Computed values

| crystal | symmetry | case | method | result | experiment |
|---|---|---|---|---|---|
| C4H12I4N2 | P-1 | at 3 GPa | HISS | calculated direct band gap 3.030 eV; mh* (harmonic average over directions) 1.111 mₑ | - |
| Pb2ZnO3 | P-3m1 | - | LMBJ | calculated direct band gap 1.334 eV | - |
| SeO3 | Cmcm | at 2 GPa | HSE06+D3 | calculated direct band gap 3.997 eV | - |
| GaB3N2P2 | - | sheet, +2% uniaxial strain in its plane, at right angles to a shortest lattice vector, other dimensions held | HSE06 | calculated direct band gap 3.116 eV; strain energy per atom 5.165 meV atom⁻¹; 2D uniaxial stress σ (positive in tension) 4.037 N/m | - |
| kesterite-type Cu2ZnSiS4 | - | - | HSE06 | calculated direct band gap 2.985 eV | Cu2ZnSiS4 (wurtz-stannite, Pmn21): smallest direct gap 3.32 eV (300 K) |
| SrGeF | R-3m | applied [1-100]–[11-20] shear of +4.5% | HSE06 | calculated direct band gap 1.049 eV; strain energy per atom 4.966 meV atom⁻¹; shear component of the stress tensor 1.678 GPa | - |
| CuAlSSe | I212121 | - | HSEsol | calculated direct band gap 2.568 eV | - |
| Rb3SeO4F | I4/mcm | same cell size and shape as K3SeO4F | HSE06 | calculated direct band gap 6.578 eV | - |
| La2Mo4O15 | P2_1/c | (001) in-plane biaxial strain of -0.5% | r2SCAN0+SOC | calculated direct band gap 5.710 eV | - |
| Li3BiO4 | I-43m | same cell size and shape as Li3NbO4 | WC | calculated direct band gap 1.732 eV | - |
| cubic NaTaO3 | Pm-3m | - | PBEsol+U | calculated direct band gap 2.975 eV | NaTaO3 (perovskite, Pnma): band gap 3.96 eV |
| KScSe2 | P4/mbm | - | GW (G0W0@r2SCAN) | calculated direct band gap 2.316 eV | - |